* Ca4In3Ge4 (C2/m): r2SCAN absorption of a small sphere in water (400 to 700 nm) 12 μm²/μm³, absorption of a small sphere in water (700 to 1350 nm) 4.8 μm²/μm³
* monoclinic Al5Mg2 (C2/c, No. 15): r2SCAN absorption of a small sphere in water (400 to 700 nm) 2.8 μm²/μm³, absorption of a small sphere in water (700 to 1350 nm) 0.83 μm²/μm³
* tetragonal Pt4MgBa2Sb3 (P-4m2, No. 115): r2SCAN absorption of a small sphere in water (400 to 700 nm) 21 μm²/μm³, absorption of a small sphere in water (700 to 1350 nm) 8.2 μm²/μm³
* orthorhombic AuNd2P3 (Pnma, No. 62): r2SCAN absorption of a small sphere in water (400 to 700 nm) 11 μm²/μm³, absorption of a small sphere in water (700 to 1350 nm) 3.6 μm²/μm³
* Ca2ZnIn (P4/mmm): r2SCAN absorption of a small sphere in water (400 to 700 nm) 26 μm²/μm³, absorption of a small sphere in water (700 to 1350 nm) 6.7 μm²/μm³
* rhombohedral Zr2GeTe (R3m, No. 160): r2SCAN absorption of a small sphere in water (400 to 700 nm) 14 μm²/μm³, absorption of a small sphere in water (700 to 1350 nm) 5.7 μm²/μm³
* orthorhombic AuAgLa (Immm, No. 71): r2SCAN absorption of a small sphere in water (400 to 700 nm) 36 μm²/μm³, absorption of a small sphere in water (700 to 1350 nm) 4.0 μm²/μm³
* orthorhombic Au2AgPt (Cmmm, No. 65): r2SCAN absorption of a small sphere in water (400 to 700 nm) 20 μm²/μm³, absorption of a small sphere in water (700 to 1350 nm) 4.8 μm²/μm³
* hexagonal GaHf4PN2 (P-6m2, No. 187): r2SCAN absorption of a small sphere in water (400 to 700 nm) 13 μm²/μm³, absorption of a small sphere in water (700 to 1350 nm) 4.8 μm²/μm³
* VMn2Al3 (P4mm): r2SCAN absorption of a small sphere in water (400 to 700 nm) 12 μm²/μm³, absorption of a small sphere in water (700 to 1350 nm) 4.6 μm²/μm³
* tetragonal ZnRh3Mo2 (P4/mmm, No. 123): r2SCAN absorption of a small sphere in water (400 to 700 nm) 8.6 μm²/μm³, absorption of a small sphere in water (700 to 1350 nm) 3.3 μm²/μm³
* Y2InSn (P21/m): r2SCAN absorption of a small sphere in water (400 to 700 nm) 15 μm²/μm³, absorption of a small sphere in water (700 to 1350 nm) 8.0 μm²/μm³
* orthorhombic ZnIrLa (Pnma, No. 62): r2SCAN absorption of a small sphere in water (400 to 700 nm) 13 μm²/μm³, absorption of a small sphere in water (700 to 1350 nm) 5.4 μm²/μm³
* tetragonal AuTiHf2 (P4/mmm, No. 123): r2SCAN absorption of a small sphere in water (400 to 700 nm) 16 μm²/μm³, absorption of a small sphere in water (700 to 1350 nm) 3.5 μm²/μm³
* orthorhombic ScAg2BaSe4 (I222, No. 23): r²SCAN+rVV10 absorption of a small sphere in water (400 to 700 nm) 6.0 μm²/μm³, absorption of a small sphere in water (700 to 1350 nm) 6.0 μm²/μm³
* hexagonal AlYSi (P-6m2, No. 187): r2SCAN absorption of a small sphere in water (400 to 700 nm) 15 μm²/μm³, absorption of a small sphere in water (700 to 1350 nm) 4.4 μm²/μm³